First-principles data

Within PBE+D3(BJ), TiTaS<sub>2</sub>Se<sub>2</sub> in P-6m2, no. 187 is found to have a formation energy per atom of -1.08 eV atom⁻¹.
Within PET-MAD-S 1.6 (machine-learned potential), Mg2Cd2SeTe3 in R3m is found to have a formation energy per atom of -0.88 eV atom⁻¹.
ZrHf<sub>2</sub>SiO<sub>8</sub> in Cmmm, no. 65 was studied in DFT-PBEsol, where its formation energy per atom equals -3.30 eV atom⁻¹.
Zn5SSe4 in R3m was studied in PET-OMat-S (machine-learned potential), where its formation energy per atom equals -0.73 eV atom⁻¹.
VTa3P4 in Pmm2 was studied in DFT-PBE, where its formation energy per atom equals -0.90 eV atom⁻¹.
Within DFT-r2SCAN, TiHfPb<sub>2</sub>O<sub>6</sub> in Amm2, no. 38 is found to have a formation energy per atom of -2.64 eV atom⁻¹.
Within DFT-PBE, LiNbSO in Imm2 is found to have a formation energy per atom of -1.60 eV atom⁻¹.
When LiNbO3 (hexagonal, R3c) is measured, the formation enthalpy is -1365.2 kJ/mol (298 K). Within DFT-PBE, ilmenite-type LN is found to have a formation energy per atom of -2.56 eV atom⁻¹.
Al2AsBi in P-4m2 was studied in DFT-r2SCAN, where its formation energy per atom equals -0.25 eV atom⁻¹.
rock-salt LuSe in Fm-3m was studied in PBE+D3, where its formation energy per atom equals -1.61 eV atom⁻¹.
PdNiSi in P-62m was studied in PET-OMat-S (machine-learned potential), where its formation energy per atom equals -0.62 eV atom⁻¹.
Within PBE+D4, CsNa3S2 in C2/m (remark: doubtful: it includes the strain energy of another functional's geometry) is found to have a formation energy per atom of -1.05 eV atom⁻¹.
Au<sub>2</sub>Br<sub>3</sub> in R-3c, no. 167 was studied in PBE+D4 (remark: doubtful: it includes the strain energy of another functional's geometry), where its formation energy per atom equals -0.09 eV atom⁻¹.
A 2D form of V<sub>2</sub>WS<sub>6</sub> was studied in DFT-PBE, where its formation energy per atom equals -0.85 eV atom⁻¹.
Within DFT-PBEsol, Lu4RuAuAg2 in R-3m is found to have a formation energy per atom of -0.54 eV atom⁻¹.
Within PET-MAD-S 1.6 (machine-learned potential), Pt<sub>3</sub>Hf<sub>2</sub>Se<sub>10</sub> in P-3m1, no. 164 (remark: doubtful: it includes the strain energy of another functional's geometry) is found to have a formation energy per atom of -0.87 eV atom⁻¹.